Calculated properties

r2SCAN+U gives monoclinic U2CeO7 [C2/m, monoclinic] a Ce 5d orbital occupancy per atom of 1.3, a Ce 5d-band center vs. VBM (occupied states) of -4.62 eV, a Ce 4f orbital occupancy per atom of 0.8, a Ce 4f-band center vs. VBM (occupied states) of -2.95 eV, a U 6d orbital occupancy per atom of 1.5 and a U 6d-band center vs. VBM (occupied states) of -4.46 eV.
r2SCAN + spin-orbit coupling gives CrTiF6 [P-1] an orbital moment of Cr with magnetisation in the [0.39 1 −0.58] direction of -0.028 Bohr magnetons, an orbital moment of Ti with magnetisation in the [0.39 1 −0.58] direction of -0.018 Bohr magnetons, an orbital moment of Cr with magnetisation in the [1 −0.73 −0.47] direction of -0.027 Bohr magnetons and an orbital moment of Ti with magnetisation in the [1 −0.73 −0.47] direction of -0.007 Bohr magnetons.
r²SCAN gives orthorhombic Cu3Ti2Hf3 [Immm, orthorhombic] an enthalpy of formation of -0.06 eV atom⁻¹.
r2SCAN+rVV10 gives Rb2LiCaBr5 [Cmc21] a magnitude of the Ca quadrupole coupling constant of 1.49 MHz and a highest Ca NQR frequency of 0.290 MHz.
r²SCAN gives monoclinic BiSn2Au8 [C2/m, monoclinic] an Au 5d orbital occupancy per atom of 9.7, an occupied Au 5d band center relative to the Fermi level of -4.52 eV, a Sn 5s orbital occupancy per atom of 1.7, an occupied Sn 5s band center relative to the Fermi level of -7.29 eV, a Sn 5p orbital occupancy per atom of 2.7 and an occupied Sn 5p band center relative to the Fermi level of -3.89 eV.
HSE06 predicts that Tl2InPaTe4 [P2/m] has a calculated bandgap of 0.00 eV.
r²SCAN gives V9GaGeSi [Pmm2] a DOS at the Fermi level of 1.13 per eV per atom.
r2SCAN+U gives FeCrO3 [R-3] a cell volume per atom of 9.9 Å^3/atom.
r²SCAN predicts that Yb2FeS4 [Fd-3m] has an average Bader volume of Yb of 14.7 Å³, an average Bader volume of Fe of 12.9 Å³ and an average Bader volume of S of 29.2 Å³.
r2SCAN+rVV10 predicts that triclinic C11H8Fe2O7Te2 [P-1, triclinic] has a NN H–C separation of 1.09 Å, a NN C–O separation of 1.15 Å, a smallest carbon–carbon separation d_min of 1.51 Å, a NN Fe–C separation of 1.75 Å and a NN C–Te separation of 2.16 Å.
r2SCAN+rVV10 gives wurtz-stannite SnCdAg2S4 an electron band mass of 0.15 m0.
r²SCAN predicts that monoclinic CuPd4Sb [C2/m, monoclinic] has a PDOS(E_F) of palladium 4d orbitals per eV per atom of Pd of 0.29, a PDOS(E_F) of copper 3d orbitals per eV per atom of Cu of 0.14, a PDOS(E_F) of antimony 5s orbitals per eV per atom of Sb of 0.096 and a PDOS(E_F) of antimony 5p orbitals per eV per atom of Sb of 0.43.
r²SCAN gives rhombohedral Ga4Ir2Sc [R-3m, rhombohedral] a mean net atomic charge of Sc from Bader analysis of 1.56 e, a mean net atomic charge of Ir from Bader analysis of -1.60 e and a mean net atomic charge of Ga from Bader analysis of 0.41 e.
r2SCAN+rVV10 gives monoclinic Ga2Rb2Se3 [C2/m, monoclinic] an electron density-of-states effective mass of 0.29 m0, a N_C (300 K) of 3.9e+18 cm⁻³, an energy of the next conduction band above the lowest one of 1.35 eV, a hole eff. mass of 0.72 m0, a hole DOS mass m_dh of 1.1 m0 and an effective valence band density of states (300 K) of 2.8e+19 cm⁻³.
r²SCAN gives tetragonal SnNi2Ho2 [P4/mbm, tetragonal] a bulk modulus of 96 GPa.
r2SCAN shifted to the HSE06 gap predicts that monoclinic IrCuS2 [P21/m, monoclinic] has a n_b(589 nm) of 3.65, a n (λ = 589 nm, E at 34° to c) of 3.80 and a refractive index for 589 nm light polarised at an angle of 52° to the a-axis of 3.90.
r2SCAN+rVV10 gives rhombohedral LaTlSeS [R3m, rhombohedral] a cell volume per atom of 30.3 Å^3/atom.
r²SCAN predicts that orthorhombic Al2Cs2Si3O10 [Fdd2, orthorhombic] has a mean net atomic charge of Cs from Bader analysis of 0.91 e, a mean net atomic charge of Al from Bader analysis of 2.58 e, a mean net atomic charge of Si from Bader analysis of 3.33 e and a mean net atomic charge of O from Bader analysis of -1.70 e.
r2SCAN+rVV10 predicts that monoclinic C5H6BiCl4N [Cc, monoclinic] has an energy above the ground-state hull of 131 meV atom⁻¹, a cohesive energy E_c of 4.28 eV atom⁻¹, a volumetric mass density of 2.79 g/cm³ and a formation energy with SOC of -0.421 eV atom⁻¹.
r²SCAN gives Y5Rh2Sn [I4/mcm] a PDOS(E_F) of yttrium 4d orbitals per eV per atom of Y of 1.01, a PDOS(E_F) of rhodium 4d orbitals per eV per atom of Rh of 0.38, a PDOS(E_F) of tin 5s orbitals per eV per atom of Sn of 0.009 and a PDOS(E_F) of tin 5p orbitals per eV per atom of Sn of 0.36.
r²SCAN gives SrLa2IrO6 [P21/c] a calculated bandgap of 0.36 eV.
r²SCAN predicts that BaAg3Si2 [C2/m] has a C46 of 2.7 GPa.
r2SCAN+rVV10 gives rhombohedral TmNd3Tl4S8 [R-3m, rhombohedral] a mean net atomic charge of Tl from Bader analysis of 0.61 e, a mean net atomic charge of Nd from Bader analysis of 1.94 e, a mean net atomic charge of Tm from Bader analysis of 1.98 e and a mean net atomic charge of S from Bader analysis of -1.28 e.
r²SCAN gives the 119Sn Mössbauer spectrum of tetragonal SnInSr2 [P4/mmm, tetragonal] a Sn Mössbauer isomer shift with respect to CaSnO3 or SnO2 of 2.23 mm/s, a Sn Mössbauer ΔE_Q of -0.27 mm/s, a V_zz at the Sn nucleus of 3.21 ×10²¹ V/m² and a Sn-site field-gradient asymmetry parameter of 0.00.